Simulation summary

According to r2SCAN, ScW2Mo8 (#12) has a nearest neighbours (W–Mo) of 2.66 Å, a nearest neighbours (Mo–Mo) of 2.67 Å and a nearest neighbours (Sc–Mo) of 2.82 Å.

According to r2SCAN shifted to the HSE06 gap, Ra3Am2O5Te (#47) has a calculated onset above band gap of 0.68 eV, an onset of direct absorption at 10 per μm of 4.57 eV, a direct absorption at 589 nm of 0.00 per μm and an efficiency of an ideal solar cell 0.5 μm thick by direct absorption of 4.4 %.